{"compound": "hexagonal Gd3CoGa5", "space_group": "P-62m", "method": "r2SCAN meta-GGA", "crystallographic density D_x [g/cm^3]": 8.03, "energy relative to competing phases [meV atom⁻¹]": 28, "E_coh [eV atom⁻¹]": 4.07, "density of states at the Fermi level [per eV per atom]": 0.43}
{"compound": "trigonal Ba2EuO3", "space_group": "P-3m1", "method": "r²SCAN+rVV10", "crystallographic density D_x [g/cm^3]": 6.92, "energy relative to competing phases [meV atom⁻¹]": 23, "E_coh [eV atom⁻¹]": 5.47, "density of states at the Fermi level [per eV per atom]": 0.60}
{"compound": "orthorhombic NaMgVO4", "space_group": "Cmcm", "method": "r2SCAN meta-GGA", "crystallographic density D_x [g/cm^3]": 3.25, "energy relative to competing phases [meV atom⁻¹]": 6, "E_coh [eV atom⁻¹]": 5.35}
{"compound": "hexagonal TiVAlB6", "space_group": "P-6m2", "method": "DFT (PBE)", "crystallographic density D_x [g/cm^3]": 4.27, "energy relative to competing phases [meV atom⁻¹]": 34, "E_coh [eV atom⁻¹]": 6.32, "density of states at the Fermi level [per eV per atom]": 0.23}
{"compound": "orthorhombic Pt2SeS4", "space_group": "Cmcm", "method": "r²SCAN+rVV10", "crystallographic density D_x [g/cm^3]": 7.08, "E_coh [eV atom⁻¹]": 4.14}
{"compound": "orthorhombic NdPtGe", "space_group": "Pnma", "method": "DFT (PBE)", "crystallographic density D_x [g/cm^3]": 10.82, "energy relative to competing phases [meV atom⁻¹]": 17, "density of states at the Fermi level [per eV per atom]": 0.60}
{"compound": "Pd4Pt3Cu4", "space_group": "C2/m", "method": "r2SCAN meta-GGA", "crystallographic density D_x [g/cm^3]": 13.71, "energy relative to competing phases [meV atom⁻¹]": 15, "E_coh [eV atom⁻¹]": 4.56, "density of states at the Fermi level [per eV per atom]": 0.68}
{"compound": "cubic PtPb2", "space_group": "Pa-3", "method": "r2SCAN meta-GGA", "crystallographic density D_x [g/cm^3]": 13.01, "energy relative to competing phases [meV atom⁻¹]": 40, "E_coh [eV atom⁻¹]": 3.97, "density of states at the Fermi level [per eV per atom]": 0.47}
{"compound": "Mn2Mo3O8", "space_group": "R3m", "method": "r²SCAN+U+rVV10", "crystallographic density D_x [g/cm^3]": 5.69, "energy relative to competing phases [meV atom⁻¹]": 169, "experiment": "Mn2Mo3O8 (P63mc): density 5.75 g/cm³ (pycnometry)"}
{"compound": "trigonal Li2ZrN2", "space_group": "P-3m1", "method": "r2SCAN meta-GGA", "crystallographic density D_x [g/cm^3]": 4.37, "E_coh [eV atom⁻¹]": 5.00}
{"compound": "triclinic K3MoAsF5", "space_group": "P-1", "method": "r²SCAN+U", "crystallographic density D_x [g/cm^3]": 3.24, "energy relative to competing phases [meV atom⁻¹]": 92}
{"compound": "monoclinic Na4CuAuAs2", "space_group": "C2/m", "method": "r2SCAN meta-GGA", "crystallographic density D_x [g/cm^3]": 4.87, "energy relative to competing phases [meV atom⁻¹]": -11, "E_coh [eV atom⁻¹]": 2.71}
{"compound": "tetragonal CaLaF5", "space_group": "I41md", "method": "r2SCAN meta-GGA", "crystallographic density D_x [g/cm^3]": 5.01, "energy relative to competing phases [meV atom⁻¹]": 79, "E_coh [eV atom⁻¹]": 5.80}
{"compound": "orthorhombic Ba3S2", "space_group": "Fddd", "method": "r²SCAN+rVV10", "crystallographic density D_x [g/cm^3]": 4.02, "E_coh [eV atom⁻¹]": 4.45}
{"compound": "hexagonal Hf2CrRe3", "space_group": "P63/mmc", "method": "DFT (PBE)", "crystallographic density D_x [g/cm^3]": 15.99, "energy relative to competing phases [meV atom⁻¹]": -32, "E_coh [eV atom⁻¹]": 7.09, "density of states at the Fermi level [per eV per atom]": 0.99}
{"compound": "tetragonal CsInI4", "space_group": "I41", "method": "DFT (PBE)", "crystallographic density D_x [g/cm^3]": 2.49, "energy relative to competing phases [meV atom⁻¹]": 17, "E_coh [eV atom⁻¹]": 2.29}
{"compound": "cubic Li2NiSb", "space_group": "F-43m", "method": "r2SCAN meta-GGA", "crystallographic density D_x [g/cm^3]": 5.67, "energy relative to competing phases [meV atom⁻¹]": 63, "E_coh [eV atom⁻¹]": 3.06, "density of states at the Fermi level [per eV per atom]": 0.39}
{"compound": "orthorhombic LaF3", "space_group": "Pmmn", "method": "r2SCAN meta-GGA", "crystallographic density D_x [g/cm^3]": 6.41, "energy relative to competing phases [meV atom⁻¹]": 95, "E_coh [eV atom⁻¹]": 6.06, "experiment": "LaF3 (P-3c1): density 6 g/cm³, cohesive energy 6.13 eV per atom (heats of formation)"}
{"compound": "LiHSO4", "space_group": "P1", "method": "r²SCAN+rVV10", "crystallographic density D_x [g/cm^3]": 2.01, "energy relative to competing phases [meV atom⁻¹]": 30, "E_coh [eV atom⁻¹]": 4.27, "experiment": "LiHSO4 (P21/c): density 2.123 g/cm³ (given as specific gravity)"}
{"compound": "trigonal FeVO4", "space_group": "P3121", "method": "r2SCAN meta-GGA", "crystallographic density D_x [g/cm^3]": 2.89, "E_coh [eV atom⁻¹]": 5.58, "experiment": "FeVO4 (phase not stated): density 3.65 g/cm³ (crystalline phase)"}
{"compound": "monoclinic Sr2CuTaO6", "space_group": "C2/m", "method": "HSE06 hybrid DFT", "crystallographic density D_x [g/cm^3]": 7.06}
{"compound": "Li2TiN2", "space_group": "Pmma", "method": "r2SCAN meta-GGA", "crystallographic density D_x [g/cm^3]": 2.81, "E_coh [eV atom⁻¹]": 4.73}
{"compound": "Rb2NiPtCl6", "space_group": "Fm-3m", "method": "r²SCAN+rVV10", "crystallographic density D_x [g/cm^3]": 4.56, "E_coh [eV atom⁻¹]": 3.44}
{"compound": "cubic LiYCo4", "space_group": "F-43m", "method": "r2SCAN meta-GGA", "crystallographic density D_x [g/cm^3]": 6.55, "E_coh [eV atom⁻¹]": 4.11, "density of states at the Fermi level [per eV per atom]": 0.622}